DFT results

r²SCAN run on tetragonal LiCa2C3H (P4/mbm) (remark: has imaginary modes) finished: most imaginary phonon frequency = -61 cm-1, highest phonon frequency = 1810 cm-1, highest longitudinal phonon frequency at gamma = 1810 cm-1
r²SCAN run on rhombohedral TlSn2P3O12 (R-3c) (remark: has imaginary modes) finished: most imaginary phonon frequency = -74 cm-1, highest phonon frequency = 1218 cm-1, highest longitudinal phonon frequency at gamma = 1218 cm-1
r²SCAN run on cubic CoMgLa4 (F-43m) (remark: has imaginary modes) finished: most imaginary phonon frequency = -34 cm-1, highest phonon frequency = 255 cm-1
r²SCAN run on orthorhombic ZrSrO3 (Cmcm) (remark: has imaginary modes) finished: most imaginary phonon frequency = -82 cm-1, highest phonon frequency = 800 cm-1
r²SCAN run on monoclinic Ag6Te2Se (C2/m) (remark: has imaginary modes) finished: most imaginary phonon frequency = -22 cm-1
r²SCAN run on Sr3MgIr2O9 (P-3m1) (remark: has imaginary modes) finished: most imaginary phonon frequency = -128 cm-1
r2SCAN+rVV10 run on SrPdCl6 (R-3m) (remark: has imaginary modes) finished: most imaginary phonon frequency = -58 cm-1, highest phonon frequency = 365 cm-1, highest longitudinal phonon frequency at gamma = 348 cm-1
r²SCAN run on cubic WAl6Sr4O16 (I-43m) (remark: has imaginary modes) finished: most imaginary phonon frequency = -81 cm-1, highest phonon frequency = 999 cm-1
r²SCAN run on tetragonal MoTiN2 (P4/mmm) (remark: has imaginary modes) finished: most imaginary phonon frequency = -272 cm-1, highest phonon frequency = 631 cm-1
r2SCAN+rVV10 run on CaSn2S4 (Pnma) (remark: has imaginary modes) finished: most imaginary phonon frequency = -16 cm-1, highest phonon frequency = 387 cm-1, highest longitudinal phonon frequency at gamma = 387 cm-1
r²SCAN run on tetragonal MoLu2O6 (I4_1/acd) (remark: has imaginary modes) finished: most imaginary phonon frequency = -19 cm-1, highest phonon frequency = 911 cm-1
r2SCAN+U run on orthorhombic ZrMnRbF7 (Cmcm) (remark: has imaginary modes) finished: most imaginary phonon frequency = -29 cm-1, highest phonon frequency = 595 cm-1, highest longitudinal phonon frequency at gamma = 595 cm-1
r2SCAN+U run on Y5V2O12 (P-1) (remark: has imaginary modes) finished: most imaginary phonon frequency = -330 cm-1, highest phonon frequency = 759 cm-1
r2SCAN+U run on cubic V2In2O7 (Fd-3m) (remark: has imaginary modes) finished: most imaginary phonon frequency = -139 cm-1, highest phonon frequency = 804 cm-1
r²SCAN run on CaMgSi2O6 (C2/c) (remark: has imaginary modes) finished: most imaginary phonon frequency = -46 cm-1, highest phonon frequency = 1120 cm-1, highest longitudinal phonon frequency at gamma = 1120 cm-1
r2SCAN+U+rVV10 run on Hg3VSe2F6 (C2/m) (remark: has imaginary modes) finished: most imaginary phonon frequency = -124 cm-1, highest phonon frequency = 616 cm-1, highest longitudinal phonon frequency at gamma = 616 cm-1